DFT results

A Si atom (in C2H8NOSi; bonded to H, O and N, and to O of the surface) of the adsorbed product of the step O-SiH(NMe2)2* + H2O → O-SiH(NMe2)(OH)* + HNMe2 (earlier: SiH(NMe2)3 binds at O-H and loses NMe2 as HNMe2) on OH-terminated α-cristobalite SiO$_2$(101) bearing 4.9 single Si–OH groups per square nanometer (coverage 0.61 × 10¹⁴ cm⁻²) was studied in PBEsol ΔSCF on r2SCAN+rVV10 geometries (remark: not checked against measurements; the product may have lower forms), where its core-level Si 2p3/2 binding-energy shift (relative to Si bonded to H and 3 N in gaseous SiH(NMe2)3) equals 1.34 eV.